First-principles data

At the DFT (PBEsol) level, W replacing Zn in Ga1 In1 O4 Zn1 (space group #160) (ordered host, defect in charge state +4) (remark: its small supercell probably lowers the symmetry) shows a W–O distance to the 3 nearest O neighbors of 1.81 angstrom, a stretching force constant between tungsten and each of its 3 nearest oxygen atoms of 30.3 eV/Å², a d(W–O) for the 4th nearest O atom of 1.83 angstrom, a W–O stretching force constant for the 4th nearest O atom of 25.6 eV/Å², a d(W–O) for the 5th nearest O atom of 2.28 angstrom and a W–O stretching force constant for the 5th nearest O atom of -0.2 eV/Å².